DFT results

## Mg5S4Se (I4/mmm)
AM05 results
volume: 18.0 Å³/atom

## Au3Cd2 (I4/mmm)
PET-OMAD-S (machine-learned potential) results
remark: doubtful: it relaxed to a cell whose proportions differ from the given one's by over 8%
volume: 17.9 Å³/atom

## SnV (I4/mmm, No. 139)
DFT-r2SCAN results
volume: 19.0 Å³/atom

## WOBr2I2 (C2/m, No. 12)
vdW-DF-cx results
volume: 28.2 Å³/atom

## Zn3PtMg2 (R-3m, No. 166)
BLYP results
volume: 16.8 Å³/atom

## ordered Ge0.25Si0.75 (P2/m, No. 10)
optPBE-vdW results
volume: 21.3 Å³/atom

## ordered ZnSe0.8Te0.2 (R3m, No. 160)
DFT-PBEsol results
volume: 23.4 Å³/atom

## V2SiO5 (I41/amd, No. 141), -1.5% uniaxial strain along [001]
DFT-r2SCAN results
volume: 11.1 Å³/atom